DFT results

r²SCAN gives CuGaO₃SSr₂ in P4/nmm a ⟨V_Bader⟩(Sr) of 16.2 Å^3, a ⟨V_Bader⟩(Cu) of 12.4 Å^3, a ⟨V_Bader⟩(Ga) of 7.8 Å^3, a ⟨V_Bader⟩(O) of 13.8 Å^3 and a ⟨V_Bader⟩(S) of 23.1 Å^3. r²SCAN predicts that In₃Ir₂Y₂ in C2/m has a ⟨V_Bader⟩(Y) of 15.9 Å^3, a ⟨V_Bader⟩(Ir) of 27.2 Å^3 and a ⟨V_Bader⟩(In) of 21.9 Å^3. r²SCAN gives Ag₃Al₂Ga₂ in C2/m a ⟨V_Bader⟩(Ag) of 21.3 Å^3, a ⟨V_Bader⟩(Ga) of 17.9 Å^3 and a ⟨V_Bader⟩(Al) of 12.6 Å^3. r²SCAN gives AlV₃ in Fm-3m a ⟨V_Bader⟩(V) of 14.0 Å^3 and a ⟨V_Bader⟩(Al) of 14.9 Å^3. r²SCAN predicts that GaPt₂Ta in P4/mmm has a ⟨V_Bader⟩(Pt) of 18.7 Å^3, a ⟨V_Bader⟩(Ta) of 13.4 Å^3 and a ⟨V_Bader⟩(Ga) of 11.0 Å^3. r²SCAN predicts that CuSiZr₄ in P4/mcc has a ⟨V_Bader⟩(Zr) of 18.7 Å^3, a ⟨V_Bader⟩(Cu) of 19.4 Å^3 and a ⟨V_Bader⟩(Si) of 21.4 Å^3. r²SCAN+U predicts that MnNa₄Ni₃O₈ in C2/m has a ⟨V_Bader⟩(Na) of 7.4 Å^3, a ⟨V_Bader⟩(Ni) of 8.2 Å^3, a ⟨V_Bader⟩(Mn) of 6.8 Å^3 and a ⟨V_Bader⟩(O) of 12.2 Å^3. r²SCAN gives Au₇Ga₃Sn in C2/m a ⟨V_Bader⟩(Au) of 21.4 Å^3, a ⟨V_Bader⟩(Ga) of 13.6 Å^3 and a ⟨V_Bader⟩(Sn) of 21.4 Å^3. r²SCAN+rVV10 predicts that K₂RbSe₄V in I-42m has a ⟨V_Bader⟩(Rb) of 28.2 Å^3, a ⟨V_Bader⟩(K) of 22.5 Å^3, a ⟨V_Bader⟩(V) of 10.9 Å^3 and a ⟨V_Bader⟩(Se) of 41.7 Å^3. r²SCAN gives Pt₂SrZn₂ in I4/mmm a ⟨V_Bader⟩(Sr) of 17.8 Å^3, a ⟨V_Bader⟩(Pt) of 24.9 Å^3 and a ⟨V_Bader⟩(Zn) of 14.8 Å^3. r²SCAN gives Au₂Hg₃Sc₃ in P-62m a ⟨V_Bader⟩(Sc) of 11.4 Å^3, a ⟨V_Bader⟩(Au) of 25.8 Å^3 and a ⟨V_Bader⟩(Hg) of 26.4 Å^3. r²SCAN gives CeO₁₂Rb₂W₃ in R-3m a ⟨V_Bader⟩(Rb) of 30.7 Å^3, a ⟨V_Bader⟩(Ce) of 15.7 Å^3, a ⟨V_Bader⟩(W) of 8.6 Å^3 and a ⟨V_Bader⟩(O) of 15.8 Å^3. r²SCAN predicts that CaO₄Pt₂ in P4₂/mmc has a ⟨V_Bader⟩(Ca) of 11.1 Å^3, a ⟨V_Bader⟩(Pt) of 15.0 Å^3 and a ⟨V_Bader⟩(O) of 12.6 Å^3. r²SCAN+rVV10 gives C15H17ClN2O in P-1 a ⟨V_Bader⟩(C) of 9.9 Å^3, a ⟨V_Bader⟩(H) of 5.4 Å^3, a ⟨V_Bader⟩(O) of 19.2 Å^3, a ⟨V_Bader⟩(N) of 13.2 Å^3 and a ⟨V_Bader⟩(Cl) of 34.3 Å^3. r²SCAN predicts that F₆K₂Pa in P-62m has a ⟨V_Bader⟩(K) of 18.3 Å^3, a ⟨V_Bader⟩(Pa) of 16.0 Å^3 and a ⟨V_Bader⟩(F) of 14.5 Å^3. r²SCAN gives Ca₃Rh₂Zn₃ in Pnma a ⟨V_Bader⟩(Ca) of 15.0 Å^3, a ⟨V_Bader⟩(Rh) of 28.5 Å^3 and a ⟨V_Bader⟩(Zn) of 22.7 Å^3. r²SCAN predicts that Sr2MgPd3Sb4 in P-4m2 has a ⟨V_Bader⟩(Sr) of 20.0 Å^3, a ⟨V_Bader⟩(Mg) of 6.9 Å^3, a ⟨V_Bader⟩(Pd) of 23.9 Å^3 and a ⟨V_Bader⟩(Sb) of 31.1 Å^3. r²SCAN+U predicts that MgCr2O4 in Cmcm has a ⟨V_Bader⟩(Mg) of 4.8 Å^3, a ⟨V_Bader⟩(Cr) of 7.5 Å^3 and a ⟨V_Bader⟩(O) of 11.5 Å^3. r²SCAN gives HfMgNY₂ in P4/mmm a ⟨V_Bader⟩(Y) of 19.0 Å^3, a ⟨V_Bader⟩(Mg) of 17.0 Å^3, a ⟨V_Bader⟩(Hf) of 36.4 Å^3 and a ⟨V_Bader⟩(N) of 15.0 Å^3. r²SCAN+U gives Ag₄BaCu₃F₁₂ in Im-3 a ⟨V_Bader⟩(Ag) of 18.1 Å^3, a ⟨V_Bader⟩(Ba) of 25.8 Å^3, a ⟨V_Bader⟩(Cu) of 12.0 Å^3 and a ⟨V_Bader⟩(F) of 13.7 Å^3. r²SCAN+rVV10 gives Ac₂BiS₆Tl₃ in C2/m a ⟨V_Bader⟩(Tl) of 31.5 Å^3, a ⟨V_Bader⟩(Bi) of 22.6 Å^3, a ⟨V_Bader⟩(Ac) of 24.8 Å^3 and a ⟨V_Bader⟩(S) of 31.0 Å^3. r²SCAN+rVV10 predicts that BeBr₄NaRb in P2₁/m has a ⟨V_Bader⟩(Rb) of 28.5 Å^3, a ⟨V_Bader⟩(Na) of 10.1 Å^3, a ⟨V_Bader⟩(Be) of 2.1 Å^3 and a ⟨V_Bader⟩(Br) of 40.2 Å^3. r²SCAN+rVV10 predicts that SnCl₄·8H₂O in C2/c has a ⟨V_Bader⟩(Sn) of 11.5 Å^3, a ⟨V_Bader⟩(O) of 17.7 Å^3, a ⟨V_Bader⟩(H) of 1.8 Å^3 and a ⟨V_Bader⟩(Cl) of 32.2 Å^3. r²SCAN gives Pd₉TaZr₂ in P4/mmm a ⟨V_Bader⟩(Zr) of 12.5 Å^3, a ⟨V_Bader⟩(Ta) of 13.4 Å^3 and a ⟨V_Bader⟩(Pd) of 16.7 Å^3.